Simulation summary

| Crystal | Space group | System | Method | Remark | Result |
|---|---|---|---|---|---|
| gaseous SiCl2(OH) | - | name: dichloro(hydroxo)silicon | ωB97X-D3(BJ) | - | maximum Hirshfeld spin population on a single Cl atom 0.12; OH ligand Hirshfeld spin population 0.09 |
| Ca/Si co-substituted wurtzite GaN with cation-site fractions of 8.33% Ca and 8.33% Si | - | (0001) film at -2% biaxial strain, one quasi-random Ga40Ca4Si4N48 cell, single domain | r2SCAN+rVV10 | not checked against measurements | elastic constant C11 350 GPa; elastic constant C12 152 GPa; elastic constant C13 113 GPa; elastic constant C33 383 GPa; elastic constant C44 76 GPa |
| gas-phase reaction CH3NCNCH3 → CH3NC + CH3N | - | - | a collision-limit estimate on CCSD(T)//PBE0-D3(BJ) with Lindemann falloff | not checked against measurements; the products need a change of spin | log10 of an upper bound on the rate constant in s⁻¹ at 300 °C, in 100 Pa of N2 -11.0 |
| H–Si(100)(2×1) with one Si–H bond per dimer atom | - | Si atom (in Cl5Si2; bonded to 3 Cl and Si) of the adsorbed product of the step Si-H* + Si2Cl6 → Si-Si(SiCl3)Cl2* + HCl (SiCl3 = trichlorosilyl), coverage 0.85 per nm² | r2SCAN on r2SCAN+rVV10 geometries | the product may have lower forms | Si Bader charge (ground state) 2.08 e; q_Bader(Si) with the core hole (hole charge included) 1.35 e; number of electrons gained by the adsorbate on core-hole formation from Bader analysis, which overestimates the charge transfer 0.39 |
| the fcc Ir(111) / 1 atomic plane of rock-salt TiN(001) / fcc Ir(111) junction | - | listed from the bottom up, matched at 16:11:16 surface cells, strained by up to 2.4%, each crystal's close-packed rows turned from the last one's by 4° then 4°, the two leads aligned | r²SCAN | this method missed its lab check; an idealized interface | Wad between the TiN and the upper Ir 2.27 J/m^2 |
| breaking of the Ge-O bond of Ge(OH)3-OH with HCl as the aqueous etchant | - | 3 further explicit waters, etchant at 1 mol/L, its parts already together, associative path | r2SCAN-D4/SMD//B3LYP-D4 | this method missed its lab check | reactant-complex free energy at 25 °C, referenced to the free reactants 7.7 kJ/mol; G(TS1) − G(separated reactants) for Ge–Cl formation at 25 °C 22.5 kJ/mol; ΔG of the first intermediate (adduct) vs. separated reactants at 25 °C 13.4 kJ/mol; ΔG(separated reactants → adduct Int2) at 25 °C 5.1 kJ/mol; Gibbs free energy of TS3 (Ge-O bond cleavage) relative to the separated reactants at 25 °C 24.7 kJ/mol; Gibbs free energy change from the separated reactants to the product complex at 25 °C 7.0 kJ/mol |
| gaseous PtHMe3 | - | name: hydridotrimethylplatinum | ωB97X-D3(BJ) | - | Pt partial atomic charge (Hirshfeld) 0.46 e; Hirshfeld atomic charge of the terminal H on the Pt centre -0.17 e; lowest Hirshfeld charge on a single methyl ligand -0.28 e; highest signed partial charge on one Me ligand (Hirshfeld partitioning) -0.01 e |
| diamond-cubic Ge | Fd-3m | Ta migration by the interstitial mechanism, path: the lowest for long-range travel, charge +2 | r²SCAN | - | migration barrier Em 1.31 eV |
| an isolated pair of neutral I and Ta atoms | - | lowest electronic state found, spin-unrestricted | scalar-relativistic r2SCAN | - | mean-square total spin ⟨S²⟩ at a distance of 0.4 Å 2.01; mean-square total spin ⟨S²⟩ at a distance of 0.45 Å 1.00; mean-square total spin ⟨S²⟩ at a distance of 0.5 Å 2.00; mean-square total spin ⟨S²⟩ at a distance of 0.6 Å 0.00; mean-square total spin ⟨S²⟩ at a distance of 0.7 Å 0.00; mean-square total spin ⟨S²⟩ at a distance of 0.8 Å 0.00 |
| TaN (tantalum(III) nitride) | Fm-3m | Si randomly substituted for Ta, 2.9 per 100 lattice sites, or 6% of the Ta sites, atoms at rest, averaged over directions | r2SCAN + Kubo-Greenwood on PBEsol geometries | not checked against measurements; may be somewhat high, as the method gives the perfect crystal a resistivity too; the perfect host distorts too; part may come from the host's own distortion | residual resistivity ρ0 64.6 μΩ cm; specific residual resistivity of the defects ρ0/c 22 μΩ cm per % of sites |
| gaseous Ge(NHMe)4 | - | name: tetrakis(methylamino)germane | binary-encounter-Bethe (BEB) theory on Hartree-Fock orbitals with an ωB97M-V threshold | not checked against measurements | total electron ionization cross section at 10 eV 0.600 Å²; total electron ionization cross section at 12 eV 1.55 Å²; total electron ionization cross section at 15 eV 3.49 Å²; total electron ionization cross section at 20 eV 8.41 Å²; total electron ionization cross section at 30 eV 16.0 Å²; total electron ionization cross section at 50 eV 22.5 Å² |
| reaction Ni(CH3CH(CH2)CH3)Cl* → Ni(CH3C(CH2)CH3)Cl* + H* on Al/Ni-terminated NiAl(110) | - | - | harmonic transition-state theory on rev-vdW-DF2 | this method missed its lab check on barriers; the barrier may be too low, as DFT didn't follow the whole path | log10 kf(200 °C) in s⁻¹ 9.3; log10 kf(300 °C) in s⁻¹ 9.9; log10 kf(400 °C) in s⁻¹ 10.4; log10 kb (s⁻¹ per site, unit coverages) at 300 °C 6.2 |
| alpha-gallium mononitride | - | chromium interstitial migration, path: the lowest for long-range travel within one plane, charge +3 | HSE | the supercell may bias an open shell's anisotropy; not checked against measurements | strain derivative of the migration barrier for biaxial strain in the (001) plane (tensile positive) -51 meV/%; smallest signed change in migration barrier per unit tensile strain over all orientations, uniaxial stress along [100] -39 meV/%; maximum strain derivative of the migration barrier over orientations, uniaxial stress along [100] (tensile strain positive) 22 meV/% |
| CaF2(111) | - | reaction Ca(CH3)* + F* + Al(CH3)3(g) → Ca(CH3)2* + AlF(CH3)2(g) at a top Ca atom (originally bonded to 7 F), 1.52 nm² cell | r2SCAN+rVV10 | not checked against measurements | reaction energy for uptake of the ligand 1.06 eV |
| monoclinic (P21/c) Hf0.5Zr0.5O2 with Sr on 3.12% of the cation sites and compensating vacancies on 1.56% of the O sites | - | clamped to the polar phase's (001) plane at -2% biaxial strain, in its own lowest orientation, one quasi-random Zr16Hf15SrO63 cell | r2SCAN+rVV10 | - | mass density 8.020 g/cc; effective polar vibrational mode frequency 359 1/cm |
| the Σ17 (410)[001] symmetric tilt grain boundary in fluorite NiSi2 | - | - | PBEsol + Landauer transport | the same calculation in r2SCAN missed its lab check on pure metals' clean boundaries; a lower structure may exist | RA 3.02 fΩ m²; mean electron reflectance 62.7 %; Landauer–Büttiker conductance per unit area 0.2080 ×10¹⁵ S/m² |
| am-InGaZnO4 | - | In atom (bonded to 5 O; to 6 O without the defect; 2.34 Å from the defect) at an O vacancy (charge 0; the missing O was bonded to 1 In, 1 Ga and 2 Zn; nearest metals Ga at 1.5 Å, Zn at 1.7 Å, In at 2.3 Å, Zn at 2.6 Å and Zn at 3.3 Å) | r²SCAN | such values missed their lab check, which had only other elements; a learned potential made the glass | C_Q(¹¹⁵In) 190 MHz; quadrupolar asymmetry 0.42 |
| Ga2O3 bulk phase | C2/m | etch reaction 1/2 Ga2O3(s) + 3 HCl(g) + 2 pyridine(g) → GaCl3(py)2(g) + 1.5 H2O(g) (py = pyridine) | r2SCAN+rVV10 | - | overall reaction energy per atom removed -2.11 eV |
| AlIn3As4 | P-43m | substitutional titanium on the aluminum site, an ordered alloy | r2SCAN+rVV10 with HSE06 band edges | this method missed its lab check | most positive stable charge 1 e; minimum stable charge q_min 0.00 e |
| bare monoclinic HfO2(-111) | - | reaction Hf* + GeCl4(g) → [1 Ge in Hf's place]* + HfCl4(g) at a top Hf atom (originally bonded to 6 O), 1.31 nm² cell | RPBE//r2SCAN+rVV10 | not checked against measurements | calculated reaction energy of the conversion reaction 1.94 eV |
| electron-induced dipolar dissociation (DD) of an isolated Ga(SiH3) molecule into Ga⁺ and [SiH3]⁻ | - | - | B2GP-PLYP-D3(BJ)//ωB97X-D3(BJ) | not checked against measurements | thermodynamic threshold energy at 0 K 6.96 eV |
| rutile TiO2 with 4 Ta for Ti and 1 Ti vacancy in 12 formula units | - | lowest arrangement found, stress-free, space group Pm, the ideal rutile cell's axes a ≤ b | r2SCAN+rVV10 | not checked against measurements; the rutile cell can't hold a distortion that may lower it; functionals disagree on whether it's polar; undoped rutile TiO2 comes out much too soft; includes local shifts around the defects | average polar shift of Ti in the a direction 0.002 Å; mean Ti polar displacement along the b axis 0.003 Å; mean Ti polar displacement along the c axis 0.000 Å; ionic polarization calculated from formal charges 0.4 μC/cm² |
| ordinary oxygen site in the vicinity of the interface of amorphous HfO2 on amorphous InGa3Zn2O8 | - | 5.8 Å into the amorphous HfO2 from interface 1, total charge +1, reaction: O-H → H on another O, sought towards the channel's middle | r2SCAN + transition-state theory with a kT/h prefactor | one path at one site in one model; the reactants have a lower arrangement; not checked against measurements | log10 of the forward rate constant (s⁻¹) from the ZPE-corrected barrier at 125 °C 9.2; log10 of the forward rate constant (s⁻¹) from the ZPE-corrected barrier at 400 °C 10.9 |
| a-MoO3 with 4.1 OH/nm² (Mo native oxide model) | - | reaction O-H* + Ru(dmbd)(CO)3 → O-Ru(CO)3(dmbd·H)* (Ru(dmbd)(CO)3 = tricarbonyl(2,3-dimethylbutadiene)ruthenium), 1.46 nm² cell | HSE06-D3(BJ)//r2SCAN+rVV10 | r2SCAN+rVV10 missed its lab check on barriers; a lower path may exist; a structure isn't fully relaxed; an electron probably moves on adsorption; its electronic state is in doubt; one patch of a glass that a learned potential made; the path was followed in a higher electronic state | activation energy Ea referenced to the adsorbed state 0.58 eV |
| sublimation 1/2 Zn2(C11H17)2(s) → ZnC11H17(g) (C11H17 has SMILES CCc1c(C)c(C)[c-](C)c1C) | - | molecular crystal, space group P-1, 2 formula units per primitive cell | rev-vdW-DF2 | this method missed its lab check on differences between like compounds; this functional's sublimation energies depend on the pseudopotentials | vibrationless sublimation energy Δ_subE at 0 K 217.1 kJ/mol; estimated sublimation enthalpy ΔH_sub at 298 K (static ΔE_sub − 2RT) 212.2 kJ/mol |
| rock salt Zn0.67Mg0.33O with Sn on 2.08% of the cation sites and compensating vacancies on 2.08% of the cation sites | - | stress-free, one quasi-random Zn30Mg16SnO48 cell | r2SCAN+rVV10 | this method missed its lab check | total energy relative to the wurtzite structure -23.9 meV per formula unit |
| clean W(110) | - | reaction Ru(EtCp)2 → Ru(EtCp)* + EtCp* (Ru(EtCp)2 = bis(ethylcyclopentadienyl)ruthenium), 1.13 nm² cell | optB88-vdW//r2SCAN+rVV10 | r2SCAN+rVV10 missed its lab check on barriers; a higher saddle may lie on the way; crowded by its periodic images; the adsorbed molecule has a nearly broken bond | activation energy Ea referenced to the adsorbed state 0.78 eV |
| hydroxylated α-Al2O3(0001), with 15.3 bridging OH per nm² | - | surface Al atom (bonded to 5 O; 1.4 Å below the adsorbate-free surface's top heavy atom) beside intact adsorbed MoOCl4, coverage 0.73 per nm² | r2SCAN+rVV10 | a bond of the surface opens | smallest bond length d(Al–O) 1.78 Å; longest Al-O bond distance 1.91 Å |
| the gas-phase ligand exchange BCl3 + BH3 → BHCl2 + BH2Cl | - | - | ωB97M-V//ωB97X-D3(BJ) | - | quantum tunnelling correction factor at 100 °C from the Eckart model for the highest transition state 1; quantum tunnelling correction factor at 200 °C from the Eckart model for the highest transition state 1; quantum tunnelling correction factor at 300 °C from the Eckart model for the highest transition state 1; quantum tunnelling correction factor at 400 °C from the Eckart model for the highest transition state 1 |
| amorphous In-Ga-Zn-O (In:Ga:Zn = 2:2:1) | - | Zn atom (bonded to 4 O; 2.32 Å from the defect) at interstitial H (charge +1; as a hydroxyl; nearest metals Zn at 2.3 Å, In at 2.5 Å, Zn at 2.6 Å, In at 2.6 Å and In at 2.8 Å) | LAK on r2SCAN geometries | such values missed their lab check; a learned potential made the glass | ⁶⁷Zn quadrupole coupling C_Q (eQV_zz/h) 17.0 MHz |
| amorphous In-Ga-Zn oxide (In:Ga:Zn = 2:1:1) | - | O atom (bonded to 1 In, 1 Ga and 2 Zn; 2.99 Å from the defect) at an O vacancy holding two H (charge 0; as two H on metals; the missing O was bonded to 2 In and 2 Zn; nearest metals Zn at 2.0 Å, In at 2.1 Å, In at 2.2 Å, Zn at 2.5 Å and Zn at 3.4 Å) | LAK on r2SCAN geometries | such values missed their lab check; a learned potential made the glass | ¹⁷O QCC (C_Q) -1.15 MHz |
| Cu | Fm-3m | randomly placed interstitial N atoms, 5.8 per 100 lattice sites | GGA-PBEsol | - | shortest N–N distance 2.69 Å; closest N···Cu contact 1.85 Å; shortest Cu–Cu distance 2.40 Å |